[PBEsol ΔSCF on r²SCAN+rVV10 geometries] hydroxylated m-HfO2(-111) with terminal and bridging OH coverages of 2.3 and 2.3 nm⁻², Si atom (in C4H11O3Si; bonded to 3 O, and to 2 O of the surface) of the adsorbed product of the step O-Si(OEt)3* + H2O → O-Si(OH)(OEt)2* + EtOH (earlier: Si(OEt)4 binds at O-H and loses OEt as EtOH), coverage 0.76 per nm² (remark: its lab check passed, but had no case like this; the product may have lower forms): Si 2p3/2 core-level binding energy (CLBE, from the surface's pre-adsorption vacuum level, aligned to one measured peak) = 107.04 eV
[r²SCAN ΔSCF on r²SCAN+rVV10 geometries] clean CoSi2(111) surface with Si–Co–Si trilayer termination, surface Si atom (bonded to 3 Co and 3 Si, and to Cl of the adsorbate; level with the adsorbate-free surface's top heavy atom; one of 2 alike) beside intact adsorbed AlMeCl2, coverage 0.91 per nm² (remark: its lab check passed, but had no case like this; at best metastable, as a reacted form is lower): Si 2p3/2 core-level binding energy (CLBE, Fermi-level reference, aligned to one measured peak) = 99.58 eV, ΔBE(Si 2p3/2) vs. the substrate peak = 0.19 eV, initial-state contribution to the Si 2p3/2 core-level shift relative to the substrate peak = 0.27 eV, final-state component of the Si 2p3/2 CLS (referenced to the substrate line) = -0.08 eV
[RPBE ΔSCF on r²SCAN+rVV10 geometries] bare (001) surface of C54-TiSi2, surface Si atom (bonded to 4 Ti and 3 Si, and to N of the adsorbate; 0.1 Å below the adsorbate-free surface's top heavy atom) beside intact adsorbed NH, coverage 0.64 per nm² (remark: its lab check passed, but had no case like this; the thin slab distorts; the surface is metastable, as it has a lower form): Si 2p3/2 core-level binding energy (CLBE, Fermi-level reference, aligned to one measured peak) = 99.88 eV, ΔBE(Si 2p3/2) vs. the substrate peak = 0.80 eV
[PBEsol ΔSCF on r²SCAN+rVV10 geometries] α-cristobalite SiO2(101) with 2.4 OSiMe3 and 2.4 OH per nm², surface Si atom (bonded to O and 2 C, and to N of the adsorbate; 1.5 Å below the adsorbate-free surface's top heavy atom) beside reacted NH (turned into CH4N (with CH3 from the slab, on Si)), coverage 0.61 per nm² (remark: its lab check passed, but had no case like this; one of several forms of this termination; other products may be lower): Si 2p3/2 core-level binding energy (CLBE, from the surface's pre-adsorption vacuum level, aligned to one measured peak) = 106.18 eV, ΔBE(Si 2p3/2) vs. the substrate peak = -1.40 eV
[PBEsol ΔSCF on r²SCAN+rVV10 geometries] pristine wurtzite ZnO(10-10), Si atom (in Cl3Si; bonded to 3 Cl, and to Zn of the surface) of the adsorbed product of the step Si2Cl6 → SiCl3* + SiCl3* (SiCl3 = trichlorosilyl), coverage 0.75 per nm² (remark: its lab check passed, but had no case like this; the product may have lower forms): Si 2p3/2 core-level binding energy (CLBE, from the surface's pre-adsorption vacuum level, aligned to one measured peak) = 107.27 eV
[HSE06 ΔSCF on r²SCAN+rVV10 geometries] Si0.5Ge0.5(100)-(2×1) with the dangling bond of every dimer atom saturated by one H, surface Si atom (bonded to 2 Si and Ge, and to Al of the adsorbate; 0.1 Å below the adsorbate-free surface's top heavy atom) beside the adsorbed product of the step Si-H* + AlCl3 → Si-AlCl2* + HCl, coverage 0.82 per nm² (remark: its lab check passed, but had no case like this; one random arrangement of the alloy; the product may have lower forms): Si 2p3/2 core-level binding energy (CLBE, from the surface's pre-adsorption vacuum level, aligned to one measured peak) = 103.96 eV, ΔBE(Si 2p3/2) vs. the substrate peak = -0.05 eV
[PBEsol ΔSCF on r²SCAN+rVV10 geometries] bare Cu(111) surface, Si atom (in SiH2; bonded to 2 H, and to 3 Cu of the surface) of the adsorbed product of the step SiH2Cl* → SiH2* + Cl* (earlier: SiH2Cl2 dissociates at its bond to Cl), coverage 1.14 per nm² (remark: its lab check passed, but had no case like this; the product may have lower forms): Si 2p3/2 core-level binding energy (CLBE, Fermi-level reference, aligned to one measured peak) = 99.26 eV
[RPBE ΔSCF on r²SCAN+rVV10 geometries] bare Pt(111), Si atom (in SiH; bonded to H, and to 3 Pt of the surface) of reacted SiH2I2 (split into SiH (on Pt), H (on Pt) and 2 × I (on Pt)), coverage 0.94 per nm² (remark: its lab check passed, but had no case like this; other products may be lower): Si 2p3/2 core-level binding energy (CLBE, Fermi-level reference, aligned to one measured peak) = 99.65 eV